Calculated properties

(100)-oriented tetragonal V₃B₂ surface [P4/mbm], d_slab = 11.4 Å by PBEsol → calculated band gap 0.00 eV [expt.: bulk V3B2 (P4/mbm): band gap = 0 eV (metallic, no gap)]
BaMg₂N₂, thin (110)-oriented layer, around 11 Å in thickness, indices relative to the ordered structure's axes, outermost Ba exchanged for Sr by HSE06 → calculated band gap 0.46 eV